According to DFT-r2SCAN, Pd$_2$Pt$_6$Ga [P4$_2$/mnm] has a formation energy per atom of -0.2 eV/atom.
At the DFT-r2SCAN level, Ta$_3$W$_4$Cr [P4/mmm] shows a minimum tungsten–chromium bond distance d$_{min}$ of 2.67 Å and a minimum tantalum–tungsten bond distance d$_{min}$ of 2.76 Å.